{"compound": "TaPt", "space_group": "Cmcm", "method": "r2SCAN", "remark": "without LO-TO splitting", "highest zone-center phonon frequency [cm-1]": 189}
{"compound": "L10 iron platinum", "space_group": "P4/mmm", "system": "[100] axis strained uniaxially by +3%", "method": "HSE06", "remark": "without LO-TO splitting", "highest zone-center phonon frequency [cm-1]": 228}
{"compound": "half-Heusler TiPdGe", "system": "+0.75% (110) biaxial strain", "method": "PBEsol", "remark": "without LO-TO splitting", "highest zone-center phonon frequency [cm-1]": 249}
{"compound": "GaSiCN", "space_group": "P3m1", "system": "using the AlSiCN cell parameters", "method": "PBEsol", "remark": "without LO-TO splitting", "highest zone-center phonon frequency [cm-1]": 815}
{"compound": "LuCoSi", "space_group": "P4/nmm", "method": "HSE06", "remark": "without LO-TO splitting", "highest zone-center phonon frequency [cm-1]": 378}
{"compound": "germanium(IV) sulfide (GeS2)", "space_group": "Pnnm", "method": "PET-MAD-S 1.6 (machine-learned potential)", "remark": "without LO-TO splitting", "highest zone-center phonon frequency [cm-1]": 491}
{"compound": "TlTeS", "space_group": "P1", "system": "+1.5% (001) biaxial strain", "method": "PBEsol", "remark": "without LO-TO splitting", "highest zone-center phonon frequency [cm-1]": 315}
{"compound": "LuCuO2", "space_group": "P63/mmc", "method": "PET-OMat-S+D3(BJ) (machine-learned potential)", "remark": "without LO-TO splitting", "highest zone-center phonon frequency [cm-1]": 738}
{"compound": "EuSrSb2As2", "space_group": "Pm", "method": "MACE-MPA-0 (machine-learned potential)", "remark": "without LO-TO splitting", "highest zone-center phonon frequency [cm-1]": 144}
{"compound": "WTaC2", "space_group": "Pmm2", "method": "PBEsol", "remark": "without LO-TO splitting", "highest zone-center phonon frequency [cm-1]": 652}
{"compound": "Hf2ZnNi3Al2", "space_group": "P-4m2", "method": "PBEsol", "remark": "without LO-TO splitting", "highest zone-center phonon frequency [cm-1]": 297}
{"compound": "Cs3AuC4N4", "space_group": "R3c", "method": "PBEsol", "remark": "without LO-TO splitting", "highest zone-center phonon frequency [cm-1]": 2090}
{"compound": "MnFe2Co3", "space_group": "P4/mmm", "system": "+2.4% (110) biaxial strain", "method": "MEAM (force field)", "remark": "without LO-TO splitting", "highest zone-center phonon frequency [cm-1]": 284}
{"compound": "BaBi2O4", "space_group": "C2/m", "system": "under an applied pressure of 3 GPa", "method": "rVV10", "remark": "without LO-TO splitting", "highest zone-center phonon frequency [cm-1]": 618}
{"compound": "Ti2HfNbRu4", "space_group": "P4/mmm", "method": "MACE-MPA-0 (machine-learned potential)", "remark": "without LO-TO splitting", "highest zone-center phonon frequency [cm-1]": 289}
{"compound": "Mg2HgBe2S5", "space_group": "I-4m2", "system": "at 1.5 GPa", "method": "PBEsol", "remark": "without LO-TO splitting", "highest zone-center phonon frequency [cm-1]": 574}